Calculated properties

ZrGeO$_4$ (space group C2/c), tantalum-for-zirconium substitution, 1 out of 4 by DFT (r2SCAN) => net spin moment of the cell 0.999 μB, largest spin moment on one atom 0.734 μB